Calculated properties

According to HSE06-D3(BJ)//r²SCAN+rVV10, the etch step (*Ge)GeCl3 + Cl2(g) → *GeCl + GeCl4(g) (Cl2 breaking the last Ge-Ge back bond; once the site has reacted with 2 HCl) on (111) surface of germanium with every outermost atom terminated by a single hydrogen atom (simulation cell of 1.25 nm²) (remark: not checked against measurements; may include the relief of strain in an etched pit) has an E_rxn (non-interacting products minus non-interacting reactants) of -2.20 eV.

At the HSE06-D3(BJ)//r²SCAN+rVV10 level, the ligand transfer F* + SiBr4 → Br* + SiFBr3, which hands Br to a top Al atom (originally bonded to 5 F) on α-AlF3(01-12) at its fivefold site (1.92 nm² cell) (remark: not checked against measurements; the ligand ends on another atom) shows a ΔE (most strongly bound state found → separated products) of 1.04 eV.

According to optB88-vdW//rev-vdW-DF2, loss of a C atom from CCC* to the Ni(111) surface, leaving C2* + C* (remark: not checked against measurements) has a surface reaction energy ΔE, each adsorbate in its own cell of 0.30 eV.

At the RPBE//rev-vdW-DF2 level, the reaction Al(CH3CH(CH2)CH3)3Cl* + Cu* → Al(CH3CH(CH2)CH3)2Cl* + Cu(CH3CH(CH2)CH3)* on Al/Cu-terminated θ-CuAl2(101) (remark: this method puts whole depositions too far uphill; a bond is so stretched that an adsorbate may be little more than its pieces) shows a surface reaction energy ΔE, each adsorbate in its own cell of -0.35 eV.

At the optB88-vdW//rev-vdW-DF2 level, the reaction Al(hfac)* → Al* + hfac* on Al/Cu-terminated η2-CuAl(001) (axes b < c < a) (hfac: hexafluoroacetylacetonate) (remark: this method puts whole depositions too far uphill) shows a surface reaction energy ΔE, each adsorbate in its own cell of 0.32 eV.

At the r²SCAN+rVV10//rev-vdW-DF2 level, the surface dissociation step CH3CH(CH3)OH* + * → CH3CH(CH3)O* + H* on Si/Ti-terminated Ti5Si3(0001) (remark: not checked against measurements; run without spin, with rev-vdW-DF2's change with spin added; the program warned about an electronic state) shows a surface reaction energy ΔE, each adsorbate in its own cell of -3.12 eV.

At the RPBE//rev-vdW-DF2 level, the reaction Ni(CH3)Cl* + H* → NiCl* + CH4* on Al-terminated Ni2Al3(10-11) (remark: this method puts whole depositions too far uphill) shows a surface reaction energy ΔE, each adsorbate in its own cell of -0.12 eV.

At the rev-vdW-DF2 level, C2H5* → CH3CH* + H* on Ir(100) (remark: not checked against measurements) shows a surface reaction energy ΔE, each adsorbate in its own cell of -0.49 eV.

According to rev-vdW-DF2, Al(C2H5)3Cl(a) → Al(C2H5)2Cl(a) + C2H5(a), RuAl(110), Al/Ru termination (remark: this method puts whole depositions too far uphill; a bond is so stretched that an adsorbate may be little more than its pieces) has a surface reaction energy ΔE, each adsorbate in its own cell of -1.31 eV.

According to RPBE//rev-vdW-DF2, Pt(CH2)(CH3)(CO)2(ads) → Pt(CH3)(CO)2(ads) + CH2(ads) on Pt(111) (remark: this method puts whole depositions too far uphill; a bond is so stretched that an adsorbate may be little more than its pieces; a ligand is bound by another atom than usual) has a surface reaction energy ΔE, each adsorbate in its own cell of 0.16 eV.

According to rev-vdW-DF2, Hf(CH3)(ad) + H(ad) → Hf(ad) + CH4(ad) on Hf/N-terminated HfN(100) (remark: this method puts whole depositions too far uphill) has a surface reaction energy ΔE, each adsorbate in its own cell of 0.86 eV.

At the rev-vdW-DF2//r²SCAN+rVV10 level, the reaction Si2Cl6 → SiCl3* + SiCl3* (dissociative adsorption; SiCl3 = trichlorosilyl) on bare Cu2O(111) (1.24 nm² cell) (remark: not checked against measurements; other bonds change too) shows a reaction energy relative to the separated reactants of -2.69 eV.

According to RPBE//rev-vdW-DF2, the reaction Zn(C2H5)2F* + WOF3* → WO(C2H5)F3* + Zn(C2H5)F* on W(110) (remark: this method puts whole depositions too far uphill; an adsorbate has partly split) has a surface reaction energy ΔE, each adsorbate in its own cell of 0.19 eV.

According to rev-vdW-DF2, the reaction HI* → H* + I* on Ni-terminated δ-Ni2Si(100) (axes b < a < c) precovered with 6.7 I per nm² (in-plane cell area 1.05 nm²) (remark: not checked against measurements) has a surface reaction energy ΔE, each adsorbate in its own cell of -0.69 eV.

At the RPBE//rev-vdW-DF2 level, CHCHCCHCCH* → CHCCHCCHC* + H* on Rh(100) (remark: not checked against measurements) shows a surface reaction energy ΔE, each adsorbate in its own cell of 0.08 eV.

At the PBE0-D3(BJ) on r²SCAN+rVV10 geometries level, the reaction Si-H + HBr → Si-Br + H2 of one molecule with one Si-H bond in a-Si:H with C_H = 10 at.% (simulation cell: H12Si108) (arithmetic mean across 3 typical bonds) (remark: the same calculation in r2SCAN+rVV10 missed its lab check on reaction energies; a learned potential made the glass; some cells of the glass have a lower form) shows an energy change on reaction (starting from the free gas and the empty glass, by-product lost to the gas phase, negative if energetically favoured) of -0.38 eV.